Calculated properties

Compound	Symmetry	Case	Theory	Result	expt.
NiRhPb3	Pnma	-	r2SCAN meta-GGA	density 11.82 g/cm³; energy above competing phases 92 meV/atom; cohesive energy 3.69 eV/atom; states at Fermi level 0.45 per eV per atom	-
chromium ditelluride (CrTe<sub>2</sub>)	#164	-	r²SCAN+rVV10	density 6.56 g/cm³; energy above competing phases 72 meV/atom; cohesive energy 3.23 eV/atom; states at Fermi level 0.55 per eV per atom	-
B1 hafnium nitride	-	-	r²SCAN+rVV10	density 13.89 g/cm³; energy above competing phases 38 meV/atom; cohesive energy 7.71 eV/atom; states at Fermi level 0.30 per eV per atom	density 13.8 g/cm³ (NaCl type, X-ray density), cohesive energy 7.57 eV per atom (cubic, atomization energy from thermochemical data at 298 K)
tungsten trioxide (WO<sub>3</sub>)	#9	-	r2SCAN meta-GGA	density 5.70 g/cm³; energy above competing phases 25 meV/atom; cohesive energy 6.41 eV/atom	WO3 (P21/c): density 7.16 g/cm³, cohesive energy 2439.8 kJ/mol (standard enthalpy of atomisation at 298 K)
Ti2RuO6	Pmma	-	r2SCAN meta-GGA	density 5.16 g/cm³; energy above competing phases 26 meV/atom; cohesive energy 6.22 eV/atom; states at Fermi level 0.20 per eV per atom	-
As<sub>7</sub>Nb<sub>6</sub>	#187	-	r2SCAN meta-GGA	density 7.61 g/cm³; energy above competing phases 68 meV/atom; cohesive energy 5.20 eV/atom; states at Fermi level 0.38 per eV per atom	-
Cu<sub>7</sub>O<sub>32</sub>PbW<sub>8</sub>	#1	-	r²SCAN+U	density 7.83 g/cm³; energy above competing phases 29 meV/atom	-
silicon sesquioxide (Si<sub>2</sub>O<sub>3</sub>)	#167	-	r2SCAN meta-GGA	density 2.27 g/cm³; energy above competing phases 133 meV/atom; cohesive energy 6.16 eV/atom	-
BeMg<sub>15</sub>S<sub>16</sub>	#217	-	r²SCANh	density 2.09 g/cm³; energy above competing phases 45 meV/atom	-
B2 VRu	Pm-3m	no spin	r2SCAN meta-GGA	density 9.48 g/cm³; cohesive energy 5.76 eV/atom; states at Fermi level 1.482 per eV per atom	-
BaPd4Si4	I4/m	-	r2SCAN meta-GGA	density 6.68 g/cm³; cohesive energy 4.71 eV/atom; states at Fermi level 0.56 per eV per atom	-
tetragonal dysprosium pyrogermanate	-	-	DFT (PBEsol)	density 6.77 g/cm³; energy above competing phases 34 meV/atom	-
CuLaZn<sub>4</sub>	#187	-	r2SCAN meta-GGA	density 7.41 g/cm³; energy above competing phases 0 meV/atom; cohesive energy 2.62 eV/atom; states at Fermi level 0.41 per eV per atom	-
AlO<sub>4</sub>W	#12	-	r²SCAN+rVV10	density 7.73 g/cm³; energy above competing phases -28 meV/atom; cohesive energy 6.68 eV/atom	density 7.69 g/cm³ (single crystal)
Ag<sub>2</sub>PbS<sub>4</sub>Zn	#82	-	r²SCAN+rVV10	density 5.49 g/cm³; energy above competing phases 111 meV/atom; cohesive energy 3.28 eV/atom	-
Sr2CaGeI2	C2/m	-	r²SCAN+rVV10	density 4.17 g/cm³; energy above competing phases 28 meV/atom; cohesive energy 3.51 eV/atom	-